Simulation summary

rev-vdW-DF2 run on InBN₂ (P3̄m1) finished: mean atomic volume = 13.6 Å3/atom
MACE-MPA-0 (machine-learned potential) run on Ba3Ti2SnO9 (Cmmm) finished: mean atomic volume = 13.6 Å3/atom
GFN1-xTB (tight binding) run on ordered In₀.₈Al₀.₂P (R3m), (0001) plane strained biaxially by -3% finished: mean atomic volume = 24.5 Å3/atom
EAM (force field) run on Mo₆Cu₇ (R3̄m) finished: mean atomic volume = 14.0 Å3/atom